DFT results

HSE gives Ba<sub>2</sub>O<sub>16</sub>Zr<sub>7</sub> (R-3, #148) a calculated bandgap energy of 5.45 eV.
HSE predicts that double perovskite GeLa<sub>2</sub>MgO<sub>6</sub> has a calculated smallest direct band-gap energy E<sub>g</sub>,dir of 6.08 eV.